First-principles data

AlV5 (Cmmm), at 10 GPa; r²SCAN; density of states within about 0.2 eV of the Fermi energy 0.876 states/eV per atom
LuLaSbTe (R3m); GGA-PBEsol; density of states within about 0.2 eV of the Fermi energy 0.409 states/eV per atom; ⟨v_F⟩ 6.301 10⁵ m/s; shear modulus (VRH average) 33.38 GPa; VRH Young's modulus 85.31 GPa; elastic constant C11 108.0 GPa; elastic constant C12 32.90 GPa
ordered Rb0.5K0.5SnSb (P4mm); vdW-DF2; density of states within about 0.2 eV of the Fermi energy 0.518 states/eV per atom
Hf3VN (Pm-3m), on the lattice of Hf3TiN; MVS; density of states within about 0.2 eV of the Fermi energy 0.668 states/eV per atom; spin polarization P close to the Fermi level -18.32 %; maximum atom-resolved spin moment 1.178 μB